cubic CuBaSi in No. 198 was studied in PET-MAD-S 1.6 (machine-learned potential) (remark: without LO-TO splitting), where its highest phonon wavenumber at q = 0 (without LO–TO splitting) equals 294 1/cm.

Within r2SCAN+SOC, the (110) surface of HfPd5In4 in P4/mmm (4.7 Å film) (remark: doubtful: it includes the strain energy of another functional's geometry) is found to have a surface energy of 0.98 J/m^2.

Within r2SCAN, an orthorhombic Ti3Sc(001) slab in No. 63 (9.3 Å slab) is found to have a density of states within about 0.2 eV of the Fermi energy of 1.434 states/eV per atom.

The Ca_i^× defect in monoclinic Au6La5Ca in No. 12 (24-atom cell, μi = μi(pure element)) was studied in LDA (remark: doubtful: it includes the strain energy of another functional's geometry), where its ΔEf equals 0.60 eV.

Within r2SCAN, the N_C defect in hexagonal AuNb4SiC2 in No. 187 (sublattice concentration 1/8) is found to have a substitution energy E_sub of -0.73 eV.

The Sb_Cd defect (site 3 of 4) in monoclinic Cd2MgSTe2 in No. 8 (sublattice concentration 1/12) was studied in DD-RSH-CAM, where its calculated width of the largest electronic gap close to EF equals 1.051 eV, its calculated E_gap (HOMO-LUMO) equals 1.051 eV, its M_tot per cell equals 1 μ_B and its highest spin moment of any atom equals 0.471 μ_B.

monoclinic Cu7Pd3 in No. 12 was studied in MEAM (force field), where its bulk modulus B0 equals 162 GPa.

Vanadium at the Cu position in 2H beta-CuCNS (sublattice concentration 1/8) was studied in PBEsol, where its substitution energy E_sub equals 1.37 eV.